DFT results

[r2SCAN] Hf2ON2 (I4/mmm), at 300 K: median heat-carrier MFP = 120 nm, κ-weighted median phonon speed = 3.2 km s⁻¹, median phonon scattering time for heat-carrying modes = 37 ps